Within r2SCAN+rVV10, N₂ on free-standing monolayer MoS₂ with 1/16 of the top-layer S atoms removed (associative (non-dissociative) adsorption at 0.72 nm⁻²) is found to have a smallest interatomic distance between non-bonded adsorbate N and surface S atoms of 3.66 Å and a largest adsorption-induced change in N-N bond length of 0.001 Å.